Calculated properties

Within DD-PBE0 on HSE06 geometries, the O_i-H_i associate in monoclinic ZrO2 in P21/c, #14 (charge 0, spin 1/2, about C1 symmetry, nucleus: Zr with 8 O at 2.06 to 2.31 Å, 2.2 Å from the atom with the most spin) (remark: this charge is never the stable one; the isotropic part lacks core polarization) is found to have a ⁹¹Zr anisotropic hyperfine coupling constant b (A∥ = a + 2b) of 0.75 MHz.